First-principles data

Calculations on the reaction Si2H6(g) + H* → Si2H5* + H2(g) (exchange with a surface group; the molecule's Si atom gives one of its own H atoms to the leaving group, and takes the surface's) at a surface Ge atom next to Ge on H-covered Si(001)-2×1 (2.36 nm² cell) with ωB97M-V//r2SCAN+rVV10 (remark: not checked against measurements) yield an adsorption energy before reaction (negative if bound) of -0.50 eV, a reaction energy (from the separated reactants to the separated products) of -0.45 eV, a reaction energy (from the separated reactants to the adsorbed products, before desorption) of -0.52 eV and a desorption energy of the gaseous product of 0.08 eV. Calculations on the etch step (*Si)(*SiF)2SiF + HF(g) → (*SiF)2SiF2 + *SiH (HF breaking the Si-Si back bond) on Si(110), with one F on each top Si atom (1.25 nm² cell) with HSE06-D3(BJ)//r2SCAN+rVV10 with a ωB97M-V cluster correction (remark: not checked against measurements) yield an adsorption energy before reaction (negative if bound) of -0.17 eV and a reaction energy (from the separated reactants to the product) of -0.80 eV. Calculations on the reaction O-SiH(NMe2)2* + H → O-SiH(NMe2)* + HNMe2 (ligand's removal by a hydrogen atom; following O-H* + SiH(NMe2)3 → O-SiH(NMe2)2* + HNMe2; the grafted Si is bonded to one O of the surface) on α-cristobalite SiO2(101) surface with a single-silanol density of 4.9 nm⁻² (A = 1.63 nm² per surface cell) with HSE06-D3(BJ)//r2SCAN+rVV10 (remark: not checked against measurements) yield an adsorption energy before reaction (negative if bound) of -0.01 eV and a reaction energy (from the separated reactants to the separated products) of 0.26 eV. With HSE06-D3(BJ)//r2SCAN+rVV10, we obtain for the reaction O-H* + MoOCl4 → O-MoOCl3* + HCl (first ligand exchange) on hydroxylated (-111) surface of monoclinic HfO2, bearing 2.3 terminal and 2.3 bridging OH groups per square nanometre (A = 1.31 nm² per surface cell) (remark: not checked against measurements) an adsorption energy before reaction (negative if bound) of -1.86 eV, a reaction energy (from the separated reactants to the separated products) of -1.92 eV, a reaction energy (from the separated reactants to the separated products, at the best site found) of -1.99 eV, a reaction energy (from the separated reactants to the adsorbed products, before desorption) of -2.37 eV and a desorption energy of the gaseous product of 0.45 eV. With RPBE//r2SCAN+rVV10, we obtain for the reaction N-HfCl3* + NH3 → N-HfCl2(NH2)* + HCl (co-reactant's ligand exchange; following N-H* + HfCl4 → N-HfCl3* + HCl; the grafted Hf is bonded to one N and three NH2 of the surface) on β-Si3N4(0001) with 6.0 NH2 and 6.0 NH per nm² (1.50 nm² cell) (remark: not checked against measurements) an adsorption energy before reaction (negative if bound) of -0.19 eV, a reaction energy (from the separated reactants to the separated products) of 1.19 eV, a reaction energy (from the separated reactants to the adsorbed products, before desorption) of 0.98 eV and a desorption energy of the gaseous product of 0.22 eV. Calculations on the etch step (*Ge)2GeCl2 + HCl(g) → (*Ge)GeCl3 + *GeH (HCl breaking the Ge-Ge back bond; once the site has reacted with 1 Cl2) on Ge(100)-(2×1):Cl with one Cl on each dimer atom (surface area of 1.28 nm² per cell) with HSE06-D3(BJ)//r2SCAN+rVV10 with a ωB97M-V cluster correction (remark: not checked against measurements; includes the strain of a crowded layer) yield an adsorption energy before reaction (negative if bound) of -0.15 eV and a reaction energy (from the separated reactants to the product) of -0.60 eV. With ωB97M-V//r2SCAN+rVV10, we obtain for the reaction O-AlEt2* + H2O → O-AlEt(OH)* + C2H6 (co-reactant's ligand exchange; following O-H* + AlEt3 → O-AlEt2* + C2H6; the grafted Al is bonded to one O and one OH of the surface) on hydroxylated α-Al2O3(0001) surface (15.3 bridging OH nm⁻²) (A = 1.37 nm² per surface cell) (remark: not checked against measurements) an adsorption energy before reaction (negative if bound) of -0.65 eV, a reaction energy (from the separated reactants to the separated products) of -1.74 eV, a reaction energy (from the separated reactants to the adsorbed products, before desorption) of -2.05 eV and a desorption energy of the gaseous product of 0.31 eV. With RPBE//r2SCAN+rVV10, we obtain for the reaction NH3(g) + H* → NH2* + H2(g) (exchange with a surface group; the two bonds swap partners) at a surface C atom on H-covered (000-1) face of 4H-SiC (A = 0.98 nm² per surface cell) (remark: not checked against measurements) an adsorption energy before reaction (negative if bound) of 0.06 eV, a reaction energy (from the separated reactants to the separated products) of 1.47 eV, a reaction energy (from the separated reactants to the adsorbed products, before desorption) of 1.48 eV and a desorption energy of the gaseous product of -0.02 eV.